Ge₂InSbTe₅ (P-3m1, No. 164), ordering with P-3m1 symmetry, 0% of pairs unlike by DFT-PBEsol (remark: doubtful: it includes the strain energy of another functional's geometry) → total energy with respect to the P3m1-ordered phase -10.18 meV atom⁻¹
ordered MoS₁.₅Se₀.₅ (P-3m1, No. 164), ordering with P-3m1 symmetry, 5% of pairs unlike by DFT (LDA) → total energy with respect to the P3m1-ordered phase 1.255 meV atom⁻¹
ordered MoS₀.₅Se₁.₅ (P-6m2, No. 187) by PET-OMAD-S+D3(BJ) (machine-learned potential) → total energy with respect to the P3m1-ordered phase -0.092 meV atom⁻¹
WSSe (P-6m2) by r²SCAN+rVV10 (remark: doubtful: it includes the strain energy of another functional's geometry) → total energy with respect to the P3m1-ordered phase 1.972 meV atom⁻¹
Mo2Cr2CN3 (P-6m2), P-6m2 order with 15% unlike pairs by MACE-MPA-0 (machine-learned potential) → total energy with respect to the P3m1-ordered phase -8.747 meV atom⁻¹
HfZrVN₃ (P-3m1, No. 164), ordering with P-3m1 symmetry, 0% of pairs unlike by WC (remark: doubtful: it includes the strain energy of another functional's geometry) → total energy with respect to the P3m1-ordered phase 2.460 meV atom⁻¹
In2AsSb (Cc) by DFT (LDA) (remark: doubtful: it includes the strain energy of another functional's geometry) → total energy with respect to the P3m1-ordered phase -3.195 meV atom⁻¹
ordered InSe₀.₇₅S₀.₂₅ (P-3m1, No. 164), ordering with P-3m1 symmetry, 0% of pairs unlike by PET-OMAD-S+D3(BJ) (machine-learned potential) → total energy with respect to the P3m1-ordered phase -0.211 meV atom⁻¹
ZrNb₃C₂N₂ (P-3m1, No. 164), ordering with P-3m1 symmetry, 12% of pairs unlike by SevenNet-l3i5 (machine-learned potential) → total energy with respect to the P3m1-ordered phase 29.97 meV atom⁻¹
ordered In₀.₅Ga₀.₅P (Pmc2₁, No. 26), ordering with Pm symmetry, 67% of pairs unlike by DFT-r2SCAN (remark: doubtful: it includes the strain energy of another functional's geometry) → total energy with respect to the P3m1-ordered phase -20.55 meV atom⁻¹
ordered GaTe₀.₂₅Se₀.₇₅ (P-3m1, No. 164), ordering with P-3m1 symmetry, 0% of pairs unlike by PBE+D3(BJ) → total energy with respect to the P3m1-ordered phase -0.258 meV atom⁻¹
ordered Sc₀.₅In₀.₅N (R-3m, No. 166) by DFT-r2SCAN (remark: doubtful: it includes the strain energy of another functional's geometry) → total energy with respect to the P3m1-ordered phase 9.345 meV atom⁻¹
Hf2ZrMoN4 (P-6m2), P-6m2 order with 14% unlike pairs by DFT (LDA) (remark: doubtful: it includes the strain energy of another functional's geometry) → total energy with respect to the P3m1-ordered phase 2.971 meV atom⁻¹
Sn₃S₂Se₄ (P-3m1, No. 164), ordering with P-3m1 symmetry, 33% of pairs unlike by DFT-HSE06 (remark: doubtful: it includes the strain energy of another functional's geometry) → total energy with respect to the P3m1-ordered phase 0.380 meV atom⁻¹
MgNiO₂ (R-3m, No. 166) by MACE-MPA-0 (machine-learned potential) → total energy with respect to the P3m1-ordered phase -15.78 meV atom⁻¹
HfZrTiN3 (P-3m1), P-3m1 order with 33% unlike pairs by DFT (LDA) (remark: doubtful: it includes the strain energy of another functional's geometry) → total energy with respect to the P3m1-ordered phase 0.655 meV atom⁻¹
Mo2SSeTe2 (P-6m2), P-6m2 order with 14% unlike pairs by PBE0 (remark: doubtful: it includes the strain energy of another functional's geometry) → total energy with respect to the P3m1-ordered phase 0.974 meV atom⁻¹
Ga5Al3N8 (Cm), Cm order with 58% unlike pairs by DFT-PBE → total energy with respect to the P3m1-ordered phase -2.602 meV atom⁻¹
MoSSe (P-3m1) by GFN1-xTB (tight binding) (remark: doubtful: it relaxed to a cell whose proportions differ from the given one's by over 8%) → total energy with respect to the P3m1-ordered phase -11.18 meV atom⁻¹
ordered In₀.₅Al₀.₅N (Cm, No. 8), ordering with Cm symmetry, 54% of pairs unlike by PET-OMat-S (machine-learned potential) → total energy with respect to the P3m1-ordered phase -33.33 meV atom⁻¹
ordered HfS₁.₂Se₀.₈ (P-3m1, No. 164), ordering with P-3m1 symmetry, 40% of pairs unlike by DFT (LDA) (remark: doubtful: it includes the strain energy of another functional's geometry) → total energy with respect to the P3m1-ordered phase -2.263 meV atom⁻¹
ordered Ga₀.₅In₀.₅N (Pmc2₁, No. 26), ordering with Pm symmetry, 67% of pairs unlike by PET-MAD-S 1.6 (machine-learned potential) → total energy with respect to the P3m1-ordered phase -49.89 meV atom⁻¹
TiNbCrN₃ (P-3m1, No. 164), ordering with P-3m1 symmetry, 33% of pairs unlike by DFT (LDA) (remark: doubtful: it includes the strain energy of another functional's geometry) → total energy with respect to the P3m1-ordered phase -1.915 meV atom⁻¹
HfTiVN₃ (P-3m1, No. 164), ordering with P-3m1 symmetry, 0% of pairs unlike by WC (remark: doubtful: it includes the strain energy of another functional's geometry) → total energy with respect to the P3m1-ordered phase 3.161 meV atom⁻¹